Simulation summary

OH-terminated α-cristobalite SiO2(101) bearing 4.9 single Si–OH groups per square nanometer, surface O atom (bonded to Si, and to Ta of the adsorbate; 0.3 Å below the adsorbate-free surface's top heavy atom) beside the adsorbed product of the step Ta-O-H* + HfCl4 → Ta-O-HfCl3* + HCl (earlier: TaCl5 binds at O-H and loses Cl as HCl, then H2O replaces the grafted group's Cl with OH, releasing HCl (four times)), coverage 0.61 per nm² by PBEsol ΔSCF on r2SCAN+rVV10 geometries (remark: its lab check passed, but had no case like this; the product may have lower forms) -> core-level O 1s binding energy (from the vacuum level of the adsorbate-free surface, calibrated to one measured line) 537.28 eV, core-level O 1s binding-energy shift (relative to the substrate's own line) -0.66 eV
bare monoclinic-phase HfO2 (001) substrate, O atom (bonded to H and C, and to Hf of the surface; donating an H bond to O) of intact adsorbed acetic acid, coverage 0.95 per nm² by PBEsol ΔSCF on r2SCAN+rVV10 geometries (remark: its lab check passed, but had no case like this; the surface is metastable, as it has a lower form; at best metastable, as a reacted form is lower; a bond of the surface opens) -> core-level O 1s binding energy (from the vacuum level of the adsorbate-free surface, calibrated to one measured line) 538.71 eV, core-level O 1s binding-energy shift (relative to the substrate's own line) 2.53 eV